Computed values

Calculations on cubic VN with r²SCAN + SOC yield a magnetic anisotropy constant of -0.13 MJ/m³ and a magnetic anisotropy energy of -0.015 meV per magnetic atom.

Calculations on Cr1 Ge1 Rh1 Ru1 (F-43m) with r²SCAN + SOC yield a magnetic anisotropy constant of 0.18 MJ/m³ and a magnetic anisotropy energy of 0.061 meV per magnetic atom.

Calculations on Ba2 Cr1 Hf1 O6 (I4/mmm) with r²SCAN + SOC yield a magnetic anisotropy constant of -0.31 MJ/m³ and a magnetic anisotropy energy of -0.26 meV per magnetic atom.

With r²SCAN with HSE06 band edges, we obtain for the Nb_{Sc} defect in Nb3 O24 Sc11 (P1) (on the 1a site, fractional coordinates 0.18, 0.36, 0.88) (remark: further charges may be stable) a classical barrier to nonradiative capture (hole capture at charge +1) of 3.25 eV.

Calculations on CaBiTi(PO4)3 (R3c) with r²SCAN shifted to the HSE06 gap yield an onset of direct absorption at 10 per μm of 4.27 eV.

With r²SCAN+rVV10, we obtain for the Cu(001)–BaO-terminated BaTiO3(001) (cubic perovskite structure) interface a spacing of 3.16 Å.

With r2SCAN, we obtain for Cu1 S3 Sr1 Zr1 (Cmcm) a Curie Weiss temperature of 0.34 K.

With r²SCAN + SOC, we obtain for Co1 Ru1 Sn1 Ti1 (F-43m) an orbital moments (spins along c, Ru) of 0.008 μB and an orbital moments (spins along a, Ru) of 0.007 μB.

Calculations on 193Ir Mössbauer spectroscopy of Ir1 Mg3 Sn3 (P63/mmc) with r2SCAN yield a quadrupole splitting (Ir) of -0.85 mm/s, a field gradient Vzz (Ir) of -5.51 ×10²¹ V/m² and a field gradient's asymmetry (Ir) of 0.00.

With HSE06, we obtain for Cs2Pu3S6 (C2/m) a calculated band gap of 0.88 eV.

With HSE06 + SOC, we obtain for holes in ZnS (P3m1) a Seebeck coefficient at 600 K (doping 1e+18 per cm³) of 656 μV/K, a Seebeck coefficient at 600 K (doping 1e+19 per cm³) of 458 μV/K and a Seebeck coefficient at 600 K (doping 1e+20 per cm³) of 267 μV/K.

With r2SCAN, we obtain for Ir1 Pd1 Zr6 (I4/mmm) a field gradient Vzz (Ir) of -14.8 ×10²¹ V/m², a field gradient's asymmetry (Ir) of 0.00, a quadrupole coupling size (Ir) of 292 MHz and a highest NQR line (Ir) of 146 MHz.